Calculated properties

YScN$_2$ (0 0 1) in No. 141, 7.0 Å film by DFT (LDA) => surface energy 1.33 J/m²
Ni$_2$Ag$_2$Cu$_2$Al$_9$ in No. 156, neutral V$_{Ni}$ center (site 2 of 2), 45-atom cell by optPBE-vdW => density of states within about 0.4 eV of the Fermi level 0.246 states/eV per atom
SbSeCl in No. 166, nanosheet, 5 layers by rVV10 => hole mass (harmonic mean over directions) 0.963 m_e
CsTiO$_6$I in No. 149 by DFT-HSE06 => theoretical smallest direct gap 3.808 eV
CaGeSeO$_6$ (11-20) in No. 149, 7.3 Å film by rVV10 (remark: doubtful: it includes the strain energy of another functional's geometry) => surface energy 1.19 J/m²
Ti$_3$Ru$_2$ (1 1 0) in No. 123, 6.5 Å film by DFT-PBEsol => density of states within about 0.2 eV of the Fermi level 0.933 states/eV per atom
YHBrI in No. 164 by r2SCAN+D3(BJ) (remark: doubtful: differences from other cells or methods may come from unequal k-meshes, smearings or other settings) => hole mass (harmonic mean over directions) 1.047 m_e
NdIrInAlGa$_3$ in No. 69 by DFT-PBEsol (remark: not the ground state) => density of states within about 0.4 eV of the Fermi level 0.995 states/eV per atom, spin polarisation near the Fermi level 68.63 %, largest spin moment on one atom 2.998 μB, energy of mixing from NdIrInGa4 and NdIrInAl4 in the P4/mmm structure 0.053 meV/atom
Hg6SeTe5 in P2, In substituting for Hg (site 3 of 4), 1 in 12 by DFT-r2SCAN => lattice constant a 7.885 Å, lattice constant b 4.587 Å, lattice constant c 10.43 Å, mean distance from the doped site to its 2 nearest neighbours 2.826 Å, change in volume per atom -2.430 %
ordered In$_{0.5}$Ga$_{0.5}$As$_{0.625}$Sb$_{0.375}$ in No. 38, Pb$_{In}$ center (next to 3 As and 1 Sb), 12.5% Pb by DFT-r2SCAN => lattice constant a 4.311 Å, lattice constant b 8.599 Å, lattice constant c 24.40 Å, mean distance from the doped site to its 4 nearest neighbours 2.805 Å, change in volume per atom 1.395 %
Ca$_3$Ni$_2$Ga$_3$ (0 1 0) in No. 12, 6.1 Å film by DFT-HSE06 => theoretical band gap 0.00 eV
Sn2Si5C2Ge5 in P1, neutral C vacancy (next to 3 Si and 1 Sn), 28-atom cell by DFT-PBEsol => density of states within about 0.4 eV of the Fermi level 0.221 states/eV per atom
TiO$_2$(B), Bi$_{Ti}$ center (5-fold site), 1 in 12 by DFT-HSE06 => substitution energy 8.72 eV
CaAgRhH$_6$ in No. 216, In$_{Ca}$ center, 1 in 8 by DFT-r2SCAN => lattice constant a 7.036 Å, mean distance from the doped site to its 12 nearest neighbours 2.510 Å, change in volume per atom 1.043 %
TiNbNi in Ima2, (010) surface, 9.1 Å film by optB88-vdW => theoretical band gap 0.00 eV
ZrInSb$_2$ in No. 38 by HISS => density of states within about 0.4 eV of the Fermi level 0.251 states/eV per atom
W5Ta3Mo in Imm2 by MACE-MPA-0 (machine-learned potential) => formation energy -0.10 eV per atom
Ga$_3$N$_2$P in No. 156, Si$_{Ga}$ center (next to 1 N), 1 in 12 by DFT-r2SCAN => substitution energy -0.01 eV
SbBO$_3$ in No. 2, nanosheet, 2 layers by rVV10 => electron affinity 2.88 eV
Ir2Zn2B in P4/mbm by DFT-r2SCAN => density of states within about 0.2 eV of the Fermi level 0.378 states/eV per atom
Ni$_4$Cu$_3$Al (1 0 0) in No. 139, 7.2 Å film by N12 => density of states within about 0.2 eV of the Fermi level 0.669 states/eV per atom
Ti$_2$Zn$_5$Si (1 0 0) in No. 55, 10.9 Å film by DFT-r2SCAN => density of states within about 0.2 eV of the Fermi level 0.549 states/eV per atom
Ni$_8$Te (0 0 1) in No. 139, 7.2 Å film by DFT-r2SCAN => surface energy 1.83 J/m²
Cd$_6$STe$_5$ in No. 156, neutral V$_{Cd}$ center (site 1 of 6), 36-atom cell, from the pure elements by r2SCAN+D3(BJ)-ATM (remark: doubtful: it includes the strain energy of another functional's geometry) => formation energy 3.32 eV